Calculated properties

PET-MAD-S 1.6+D3(BJ) (machine-learned potential) predicts that ordered W₀.₇₅Mo₀.₂₅Se₂ in Imm2, orthorhombic (-2.25% (010) biaxial strain) has a volume of 20.0 A^3/atom. DFT (PBE) gives NbHf₃N₄ in Pm3̄m, cubic a heat of formation of -1.57 eV per atom. r2SCAN meta-GGA gives TiO₂ in P3₁21, trigonal (uniaxially strained by -0.5% along [112̄0]) an average transverse strain of 0.189 %. DFT (PBE) predicts that Mn₃CrGe₄ in R3, rhombohedral (uniaxially strained by -1.2% along [0001]) has a volume of 13.5 A^3/atom. DFT (PBE) gives a sheet of WVS4 (+3% biaxial strain in its plane) an electronic DOS in a window of about ±0.2 eV centered on the Fermi energy of 0.470 states/eV per atom, an energy relative to the unstrained structure of 23.38 meV/atom and a mean in-plane 2D stress (positive = tensile) of 4.110 N/m. DFT (PBE) gives Ti₂La₃N₃O₄ in I4̄m2, tetragonal (remark: doubtful: it includes the strain energy of another functional's geometry) a heat of formation of -2.50 eV per atom. PET-OMAD-S (machine-learned potential) predicts that SrHfRu2Ge2 in Pmn21 (+2% uniaxial strain along [010]) has a volume of 18.5 A^3/atom. DFT (PBE) predicts that Al₃Ga₃In₂N₈ in Pm, monoclinic has a theoretical smallest valence-to-conduction band gap at the same k-point of 0.999 eV. r²SCAN+D3(BJ) gives WZrS3Se in P3m1 a mass density of 6.025 g/cm³, a mean NN distance of 2.509 Å, a lattice parameter a of 3.392 Å, a c lattice constant of 12.45 Å and an average of the 6 shortest interatomic distances from the Zr site of 2.535 Å. DFT (PBE) predicts that In₄V₆TbGe₂ in P6/mmm, hexagonal has a heat of formation of -0.15 eV per atom. DFT (PBE) gives Si2CGe in Pmm2 (+2.25% shear strain between [100] and [001]) a mean NN distance of 2.092 Å, a shortest center-to-vertex distance in the C coordination polyhedron of 1.982 Å and a maximum first-shell C–neighbour separation r_max of 2.107 Å. HSE06@PBE gives Hf₃GeO₈ in P4̄m2, tetragonal (keeping the Hf₃ZrO₈ lattice) a theoretical band gap of 2.11 eV.